Simulation summary

rMGGAC predicts that AgInBi (#160) has a density of states N(E) averaged over approximately EF ± 0.2 eV of 0.362 states/eV per atom.